Calculated properties

Calculations on orthorhombic VP3 in No. 44 with r²SCAN yield an electrons per atom (filled shells, V 3d) of 4.1, a band centre from the Fermi level (filled shells, V 3d) of -2.26 eV, an electrons per atom (filled shells, P 3p) of 3.4 and a band centre from the Fermi level (filled shells, P 3p) of -4.40 eV.
Calculations on rhombohedral Sn2Nb3Ti3 in No. 155 with r²SCAN yield an electrons per atom (filled shells, Sn 5p) of 3.1 and a band centre from the Fermi level (filled shells, Sn 5p) of -3.13 eV.
Calculations on tetragonal RuCoLa2Si2 in No. 115 with r²SCAN yield an electrons per atom (filled shells, Ru 4d) of 7.4, a band centre from the Fermi level (filled shells, Ru 4d) of -2.82 eV, an electrons per atom (filled shells, Si 3p) of 2.8 and a band centre from the Fermi level (filled shells, Si 3p) of -3.05 eV.
With r²SCAN, we obtain for monoclinic Al3Co in No. 12 an electrons per atom (filled shells, Co 3d) of 8.1, a band centre from the Fermi level (filled shells, Co 3d) of -1.93 eV, an electrons per atom (filled shells, Al 3p) of 2.2 and a band centre from the Fermi level (filled shells, Al 3p) of -4.04 eV.